DFT results

Compound; Symmetry; Method; Result
TaAs; I41md, tetragonal; r2SCAN meta-GGA; "absorptive part of the interband relative permittivity at 0.5 eV 37; absorptive part of the interband relative permittivity at 0.75 eV 26; absorptive part of the interband relative permittivity at 1 eV 29; absorptive part of the interband relative permittivity at 1.25 eV 25; absorptive part of the interband relative permittivity at 1.5 eV 19; absorptive part of the interband relative permittivity at 2 eV 19"
NaMnGe2Cl8; P-1, triclinic; r²SCAN+U+rVV10; "hole density-of-states effective mass 4.1 m0; effective density of states for holes at room temperature 2.1e+20 per cm³; energy separation to the next valence band of the same spin 0.03 eV"